Crystal; Symmetry; Case; Method; Remark; Result
the reaction Cu(acac)2(g) + 3/2 O2(g) → Cu(s) + 2 CH3C(O)CHO(g) + 2 CH2CO(g) + H2O(g); -; acac: acetylacetonate; ωB97M-V with measured sublimation enthalpies; this method missed its lab check; reaction enthalpy at 298 K -1.90 eV
an O vacancy near the interface of amorphous HfO2 on amorphous In2O3; -; 1.0 Å into the amorphous HfO2 from interface 1, at a site bonded to 3 Hf + 1 In; TASK; "one site in one model; one charge is only metastable; not converged with the cell's size; a lower structure may be missing; the same calculation in HSE06 missed its lab check"; "transition level above valence band of amorphous In2O3 (+2/+1) 2.85 eV; transition level above valence band of amorphous In2O3 (+2/0) 2.44 eV"
amorphous In-Ga-Zn-O (In:Ga:Zn = 10:1:1); -; "In atom (bonded to 5 O; 3.48 Å from the defect) at interstitial H (charge +1; as a hydroxyl; nearest metals In at 2.6 Å, In at 2.6 Å, Zn at 2.7 Å, In at 2.8 Å and In at 3.3 Å)"; r²SCAN; "not checked against measurements; a learned potential made the glass; without the cell's charged background, about 0.2 eV higher per unit of positive charge; with the core hole its sign may differ"; "initial-state In 1s binding-energy shift (relative to its element's mean in the defect-free film) 0.21 eV; initial-state In 1s binding-energy shift (relative to the same atom without the defect) -0.02 eV"
a shorted capacitor of polar (Pca21) Hf0.5Zr0.5O2 (111) between Ir(111) electrodes; -; 6 cation planes thick, ordered alloy, fcc Ir strained to fit the film, abrupt single-domain model, polarization counted from cubic fluorite, with 1/2 H added for each outermost cation at its top interface, polarized toward the top interface, at the interface that the polarization points toward; r²SCAN+rVV10; not checked against measurements; "areal density of contacts from the film's H to the electrode's Ir 4.4 per nm²; shortest length of contacts from the film's H to the electrode's Ir 1.60 Å; mean length of contacts from the film's H to the electrode's Ir 1.61 Å; areal density of contacts from the film's O to the electrode's Ir 6.6 per nm²; shortest length of contacts from the film's O to the electrode's Ir 2.07 Å; mean length of contacts from the film's O to the electrode's Ir 2.13 Å"
α-cristobalite SiO2(101) surface with 4.9 single silanol groups per nm²; -; "C atom (in CH4Al; bonded to 3 H and Al) of the adsorbed product of the step O-AlMe(OiPr)* → O-AlHMe* + Me2C=O (earlier: AlMe2(OiPr) monomer binds at O-H and loses Me as CH4), coverage 0.61 per nm²"; r²SCAN+rVV10; the product may have lower forms; "shortest bond length C-H 1.09 Å; longest bond length C-H 1.10 Å; bond length C-Al 1.94 Å; height above the adsorbate-free surface's top heavy atom 2.3 Å"
IrF6 on Si-terminated IrSi(011) (cell axes b < a < c) pre-covered with 7.6 I/nm²; -; 1.57 nm² cell; r²SCAN+rVV10//rev-vdW-DF2; "the same calculation in rev-vdW-DF2 missed its lab check on clean surfaces; the layer rearranges into a higher form than its reference, and a lower one may exist; it may split as it lands"; change in adsorption energy from the clean surface (positive if weaker) 2.01 eV
intermediate of the In(OH)2(H2O)-NHIn(OH)2(H2O) + H3PO4 reaction (InN cluster model, In–N cleavage, in water); -; "3 further explicit waters, etchant at 1 mol/L, a path on which the metal first binds the new group; at this point: with the bond whole and a new group other than water on the metal"; B3LYP-D4/C-PCM; -; In-N distance (bond to the leaving group) 2.193 Å
N1 Ta1; Fm-3m, #225; freestanding (111) thin film (t = 0.38 nm), 3 atomic layers, both faces Ta-terminated; RPBE on rescaled r²SCAN geometries; this method missed its lab check on elements' work functions; work function 4.66 eV
wurtzite GaN; P63mc, #186; Os incorporated on the Ga sublattice, charge +2, spin 1/2, about Cs symmetry, nucleus: Ga with 4 N at 1.91 to 2.05 Å, 3.21 Å from the atom with the most spin, mean of 2 alike; DD-PBE0 on HSE06 geometries; -; "quadrupole coupling eQVzz/h of ⁶⁹Ga 33.7 MHz; net spin on the atom (in its Voronoi cell) 0.012 electrons"
bilayer of GaSe-type In2SeTe (Se-In-In-Te from the bottom) in AbbA BaaB stacking; -; sites lettered from the bottom, anions in capitals; LDA; not checked against measurements; "valence band maximum relative to the vacuum above -5.273 eV; conduction band minimum relative to the vacuum above -4.462 eV"
C1 Ta1; Fm-3m, #225; Bi incorporated on the Ta sublattice, rich limits set by the pure elements or spontaneous vacancies, ignoring other compounds; r²SCAN; not checked against measurements; "solution energy (Ta-rich, Bi from bulk Bi) 7.18 eV; solution energy (C-rich, Bi from bulk Bi) 6.55 eV"
AbA/BcB/CaC/AbA/CaC/BcB-stacked 6-layer WSe2; -; sites lettered from the bottom, anions in capitals; optB86b-vdW; not checked against measurements; "valence band maximum relative to the vacuum above -4.978 eV; conduction band minimum relative to the vacuum above -3.934 eV"
Al1 Ru1; Pm-3m, #221; randomly distributed substitutional Ar on Ru sites, 2.8 per 100 lattice sites, or 6% of the Ru sites; PBEsol; -; "shortest distance from Ar to the nearest Ar 2.72 Å; shortest distance from Ar to the nearest Ru 2.66 Å; shortest distance from Ar to the nearest Al 2.52 Å; shortest distance from Ru to the nearest Ru 2.85 Å; shortest distance from Ru to the nearest Al 2.39 Å; shortest distance from Al to the nearest Al 2.70 Å"
the reaction Mo(C6H6)* → Mo* + C6H6* on Mo/Si-terminated tetragonal MoSi2(110); -; -; r²SCAN+rVV10//rev-vdW-DF2; the same calculation in rev-vdW-DF2 missed its lab check; activation barrier from the adsorbed reactant 2.14 eV
interstitial O near the interface of HfO2 on GaN(0001); -; 0.5 Å into the GaN from interface 1, the Ga face, (0001), of GaN against HfO2, bonded to 4 Ga at charge +1, bonded to 1 Ga + 1 Hf + 1 N at charge 0, Fermi level at the VBM of GaN, against O2 molecules; r²SCAN; "one site in one model; not checked against measurements"; formation energy (charge 0) 0.49 eV
HfSiO4; I41/amd; Y on Hf's site next to interstitial H, charge -1, spin 1/2, about C1 symmetry, nucleus: Hf with 8 O at 2.09 to 2.33 Å, 4.07 Å from the atom with the most spin; PBEsol on HSE06 geometries; this charge is never the stable one; net spin on the atom (in its Voronoi cell) 0.013 electrons